Calculated properties

According to r²SCAN+rVV10, diamond(100)-(2×1), with one H on each dimer atom, after replacing 7.9 H per nm² by Br (surface unit cell of 1.01 nm²) (remark: from a provisional projection) has a back-bond strength as mean ICOHP before modification, C–C bonds that stay intact at surface C bonding to 1 added Br of -10.07 eV and a mean ICOHP per intact C–C back bond in the modified surface, surface C carrying 1 added Br of -10.16 eV.